Task: estimate the r²SCAN ΔSCF result for a zinc dopant on a copper site neighboring a nitrogen dopant on an oxygen site in cuprite Cu2O (charge 0, atom: Cu with 1 N at 1.82 Å and 1 O at 1.86 Å, 1.8 Å from the defect) (remark: such values missed their lab check, which had only other elements).
Answer: core-level Cu 2p binding-energy shift (relative to the perfect crystal) -0.05 eV, initial-state part of the Cu 2p shift (relative to the perfect crystal) 0.04 eV and final-state (screening) part of the Cu 2p shift (relative to the perfect crystal) -0.09 eV

Q: What does HSE06 ΔSCF on r²SCAN geometries give for Y on Hf's site next to interstitial Cu in monoclinic HfO2 (space group P21/c) (charge 0, atom: Cu with 5 O at 1.96 to 2.45 Å and 3 Hf at 2.49 to 2.77 Å, part of the defect) (remark: such values missed their lab check, which had only other elements)?
A: The core-level Cu 2p binding-energy shift (relative to Cu on Hf's site at charge -3) is 2.89 eV.